{"compound": "B2 RuAl", "space_group": "Pm-3m", "system": "-1.6% biaxial strain in the (110) plane", "method": "PBEsol", "DOS within ~0.2 eV of EF [states/eV per atom]": 0.746, "⟨vF⟩ [10⁵ m/s]": 5.812, "strain energy [meV/atom]": 9.539, "average of the two in-plane principal stresses (tension taken as positive) [GPa]": -7.470}
{"compound": "FePt2Ni", "space_group": "#123", "system": "(001) in-plane biaxial strain of +1.5%", "method": "HISS", "DOS within ~0.2 eV of EF [states/eV per atom]": 0.205, "DOS spin polarization near EF [%]": -34.05, "maximum site-projected spin moment [Bohr magnetons]": 3.760}
{"compound": "RuNi3Cu4", "space_group": "#35", "system": "applied [010]–[100] shear of +3.38%", "method": "OFR2", "DOS within ~0.2 eV of EF [states/eV per atom]": 1.098, "DOS spin polarization near EF [%]": -33.30, "maximum site-projected spin moment [Bohr magnetons]": 0.382}
{"compound": "LaPd", "space_group": "#63", "method": "LDA", "DOS within ~0.2 eV of EF [states/eV per atom]": 0.769, "⟨vF⟩ [10⁵ m/s]": 4.731}